| Crystal | Symmetry | Case | Functional | Remark | Highest Γ-point phonon frequency [cm⁻¹] |
|---|---|---|---|---|---|
| Cd₃Ga₃Te₂SeI₃ | P31m, no. 157 | - | BLYP+D3 | without LO-TO splitting | 256 |
| Li₃CuCl₄ | I-42m, no. 121 | - | PBEsol | without LO-TO splitting | 377 |
| ordered Ge₁.₅Sn₁.₅C | R3m, no. 160 | - | MACE-MPA-0 (machine-learned potential) | without LO-TO splitting | 584 |
| RbK₂TlI₄ | P2/m, no. 10 | - | vdW-DF-cx | without LO-TO splitting | 122 |
| Ga₃Al₃P₂Bi₄ | P3m1, no. 156 | - | PBEsol | without LO-TO splitting | 397 |
| InAu₂Sb | R-3m, no. 166 | - | PBEsol | without LO-TO splitting | 125 |
| half-Heusler LuNiSb | F-43m | at 4 GPa | PBEsol | without LO-TO splitting | 210 |
| Hf₃Sn₂SSe₉ | P3m1, no. 156 | - | rVV10 | without LO-TO splitting | 279 |